[DFT-HSE06] hexagonal La₂O₃, germanium–fluorine complex (Ge_{La}–F_{O}), charge -1, spin 1/2, on the O site with 4 La at a mean 2.39 Å, about C1 symmetry, nucleus: La with 7 O at 2.35 to 2.81 Å, 3.9 Å from the atom with the most spin (remark: this charge is never the stable one; the isotropic part lacks core polarization): A_iso(¹³⁹La) = 15.8 MHz, anisotropic ¹³⁹La hyperfine coupling constant b (A∥ = a + 2b) = 1.91 MHz